AlBeZnAgSe₄ in #82
functional: HSE06
magnetic moment per atom: 0.00 Bohr magnetons per atom

Be2AlF7 in C2
functional: r2SCAN
magnetic moment per atom: 0.00 Bohr magnetons per atom

V₆BiLuLa₄O₂₄ in #22
functional: r2SCAN
magnetic moment per atom: 0.00 Bohr magnetons per atom

ZnScHo in #62
functional: PBEsol
remark: 4f moments left out
magnetic moment per atom: 0.00 Bohr magnetons per atom